First-principles data

- monoclinic Ga$_2$BaGeS$_6$ (C2/c): r2SCAN+rVV10 d$_{NN}$(Ge–S) 2.22 Å, d$_{NN}$(Ga–S) 2.24 Å, d$_{NN}$(Ba–S) 3.18 Å
- Rb5KO3 (P2/m): r2SCAN+rVV10 d$_{NN}$(K–O) 2.78 Å, d$_{NN}$(Rb–O) 2.78 Å
- tetragonal Ga$_3$Gd$_5$ (P4/ncc): r²SCAN nearest-neighbour Ga–Ga distance 2.56 Å, d$_{NN}$(Gd–Ga) 3.06 Å
- monoclinic TcRb$_2$I$_4$Br$_2$ (C2/m): r2SCAN+rVV10 d$_{NN}$(Tc–Br) 2.52 Å, d$_{NN}$(Tc–I) 2.74 Å, d$_{NN}$(Rb–Br) 3.56 Å
- C11H8N3NiS4 (P-1): r2SCAN+rVV10 d$_{NN}$(N–H) 1.03 Å, d$_{NN}$(C–H) 1.08 Å, d$_{NN}$(C–N) 1.16 Å, nearest-neighbour C–C distance 1.37 Å, d$_{NN}$(C–S) 1.69 Å, d$_{NN}$(Ni–S) 2.13 Å
- Cu12GeSi3 (P4/mmm): r²SCAN d$_{NN}$(Cu–Si) 2.53 Å, nearest-neighbour Cu–Cu distance 2.54 Å, d$_{NN}$(Cu–Ge) 2.56 Å
- LiHBrCl (Cm): r2SCAN+rVV10 d$_{NN}$(H–Cl) 1.32 Å, d$_{NN}$(H–Br) 2.23 Å, d$_{NN}$(Li–Cl) 2.43 Å
- monoclinic Pt$_6$PdCr$_2$ (C2/m): r²SCAN nearest-neighbour Pt–Pt distance 2.66 Å, d$_{NN}$(Cr–Pt) 2.71 Å, d$_{NN}$(Pd–Pt) 2.74 Å
- La2Rh4PtSb3 (P-4m2): r²SCAN d$_{NN}$(Rh–Sb) 2.54 Å, d$_{NN}$(Rh–Pt) 2.78 Å, d$_{NN}$(La–Rh) 3.11 Å
- tetragonal Zn$_4$NbTi$_5$ (P4/mmm): r²SCAN d$_{NN}$(Ti–Zn) 2.72 Å, d$_{NN}$(Ti–Nb) 2.79 Å
- Gd2NiRu3 (R-3m): r²SCAN nearest-neighbour Ru–Ru distance 2.61 Å, d$_{NN}$(Ni–Ru) 2.65 Å, d$_{NN}$(Gd–Ru) 3.07 Å
- orthorhombic Bi$_2$PtNaCs (Cmcm): r2SCAN+rVV10 d$_{NN}$(Pt–Bi) 2.75 Å, d$_{NN}$(Na–Pt) 2.93 Å, d$_{NN}$(Cs–Na) 3.79 Å
- SrCu2Au10 (Fmmm): r²SCAN d$_{NN}$(Cu–Au) 2.65 Å, nearest-neighbour Au–Au distance 2.72 Å, d$_{NN}$(Sr–Au) 3.22 Å
- monoclinic RhRa$_4$Cl$_4$ (C2/m): r2SCAN+rVV10 d$_{NN}$(Ra–Rh) 2.91 Å, d$_{NN}$(Ra–Cl) 3.19 Å
- monoclinic Ta$_6$MgC$_3$S$_6$ (C2/m): r²SCAN d$_{NN}$(Ta–C) 2.22 Å, d$_{NN}$(Ta–S) 2.51 Å, d$_{NN}$(Mg–S) 2.55 Å
- rhombohedral Zn$_3$LiK$_2$F$_{12}$ (R$\bar{3}$m): r²SCAN d$_{NN}$(Zn–F) 1.85 Å, d$_{NN}$(Li–F) 1.98 Å, d$_{NN}$(K–F) 2.86 Å
- monoclinic Sc$_6$CSe$_2$ (P2$_1$/c): r²SCAN d$_{NN}$(Sc–C) 2.27 Å, d$_{NN}$(Sc–Se) 2.70 Å
- rhombohedral PaMn$_2$AgO$_6$ (R3): r2SCAN+U d$_{NN}$(Mn–O) 1.92 Å, d$_{NN}$(Pa–O) 2.19 Å, d$_{NN}$(Ag–O) 2.34 Å
- hexagonal Hf$_5$Si$_3$N (P6$_3$/mcm): r²SCAN d$_{NN}$(Hf–N) 2.30 Å, d$_{NN}$(Hf–Si) 2.74 Å
- LaZnGeO (P4/nmm): r²SCAN d$_{NN}$(La–O) 2.38 Å, d$_{NN}$(Zn–Ge) 2.54 Å
- orthorhombic AuBa$_2$Si$_3$ (Fddd): r²SCAN nearest-neighbour Si–Si distance 2.39 Å, d$_{NN}$(Au–Si) 2.51 Å, d$_{NN}$(Ba–Si) 3.42 Å
- RbMgPuCl6 (P-31c): r2SCAN+U d$_{NN}$(Mg–Cl) 2.52 Å, d$_{NN}$(Pu–Cl) 2.74 Å, d$_{NN}$(Rb–Cl) 3.30 Å
- rhombohedral TaY$_6$O$_{12}$ (R$\bar{3}$): r²SCAN d$_{NN}$(Ta–O) 2.00 Å, d$_{NN}$(Y–O) 2.22 Å
- rhombohedral NpBi$_3$Ag$_3$S$_8$ (R$\bar{3}$m): r²SCAN d$_{NN}$(Np–S) 2.72 Å, d$_{NN}$(Ag–S) 2.77 Å, d$_{NN}$(Bi–S) 2.83 Å